Computed values

Li2CdTe2 (P2_1/m), at p = 0.5 GPa by DFT-r2SCAN → distance from Te to its farthest first-shell neighbor 3.530 Å, volume change -2.770 %
Pb4Cu4TeSSe4 (P-1) by DFT-r2SCAN → distance from Te to its farthest first-shell neighbor 2.686 Å
K2SrCd2Te4 (C2/m), under biaxial strain of -2.4% in the (010) plane by DFT-HSE06 → distance from Te to its farthest first-shell neighbor 2.967 Å, out-of-plane strain ε_⊥ for the (010) orientation 1.097 %
C12H10P2Te2 (P1), at p = 2 GPa by rVV10 → distance from Te to its farthest first-shell neighbor 2.141 Å, volume change -10.65 %
C8H8O2Te2 (P-1) by HSE06+D3 → distance from Te to its farthest first-shell neighbor 2.122 Å
Mg2CdZnTe4 (Cm), uniaxial [001] strain of -1.5% by DFT-HSE06 → distance from Te to its farthest first-shell neighbor 2.838 Å
distorted 1T-niobium ditelluride, under biaxial strain of +4.5% in the (010) plane by DFT-r2SCAN → distance from Te to its farthest first-shell neighbor 3.029 Å, out-of-plane strain ε_⊥ for the (010) orientation -1.614 %
SbIn3S4Te2 (Cm), uniaxial [001] strain of -0.8% by DFT-HSE06 → distance from Te to its farthest first-shell neighbor 3.024 Å
Hf2ZrSe4Te2 (Cm), at p = 4 GPa by r²SCAN+D3(BJ) → distance from Te to its farthest first-shell neighbor 2.862 Å, volume change -9.537 %
Cu2SnTe3 (Cmc2_1), under biaxial strain of +1% in the (001) plane by DFT-r2SCAN → distance from Te to its farthest first-shell neighbor 2.879 Å, out-of-plane strain ε_⊥ for the (001) orientation -0.544 %
Zn6Hg2S6TeSe (Imm2), under biaxial strain of -1.6% in the (001) plane by DFT-HSE06 → distance from Te to its farthest first-shell neighbor 2.591 Å, out-of-plane strain ε_⊥ for the (001) orientation 1.953 %
AgTlMnTe2 (F222), at p = 0.5 GPa by DFT-HSE06 → distance from Te to its farthest first-shell neighbor 2.822 Å, volume change -1.811 %